DFT results

Nowotny–Juza lithium zinc nitride; PET-OMAD-S (machine-learned potential); bulk modulus 123 GPa
Ba₂SrSO₆ (space group #225); PBEsol; bulk modulus 126 GPa
Al2NP (space group Pmc21); PBEsol; bulk modulus 128 GPa
Hg₂Zn₅S₄Se₃ (space group #160); PBEsol; bulk modulus 65 GPa
RuIrNiAl₃ (space group #99); PBEsol; bulk modulus 211 GPa
TiNb3 (space group P4/mmm); PET-OMAD-S (machine-learned potential); bulk modulus 133 GPa
MnSn4 (space group Im-3m); r2SCAN; bulk modulus 54 GPa
Ni₂PtTe₆ (space group #148); PET-OMAD-S (machine-learned potential); bulk modulus 60 GPa
CsRbPdCl₄ (space group #47); LC-ωPBE; bulk modulus 11 GPa
LaGaF₆ (space group #148); SevenNet-l3i5 (machine-learned potential) (remark: doubtful); bulk modulus 84 GPa
Ti₂CuB₂ (space group #127); PBEsol; bulk modulus 208 GPa
MnIr2Al3 (space group P4/mmm); r2SCAN (remark: doubtful); bulk modulus 167 GPa
TaMnRh₂ (space group #123); PBEsol; bulk modulus 238 GPa
ScIrCoIn (space group #216); PBEsol; bulk modulus 171 GPa
Ti₂RhPtAl₂ (space group #187); PBEsol; bulk modulus 173 GPa
Li₂CaI₄ (space group #65); PBEsol; bulk modulus 17 GPa
Ca₄AsSbO (space group #107); LDA; bulk modulus 59 GPa
Ba2SiS4 (space group P21/m); PBEsol; bulk modulus 33 GPa
Cu₂Al₂S₂TeSe (space group #1); SevenNet-0 (machine-learned potential); bulk modulus 64 GPa
LaScIn (space group #129); PBEsol; bulk modulus 52 GPa
BaPdAg₂ (space group #166); PBEsol; bulk modulus 51 GPa
SrLaCu (space group Cmcm); MACE-MPA-0 (machine-learned potential) (remark: doubtful: it relaxed to a cell whose proportions differ from the given one's by over 8%); bulk modulus 22 GPa
AgZnSO₄F (space group #15); CAM-B3LYP; bulk modulus 75 GPa
Sr3CaN2Br2 (space group Pm); PBEsol; bulk modulus 52 GPa